In2Ga2P3As in Fmm2, neutral As vacancy (V_{As}), 32-site supercell by r2SCAN => total spin moment per cell 1 Bohr magnetons, maximum site-projected spin moment 0.104 Bohr magnetons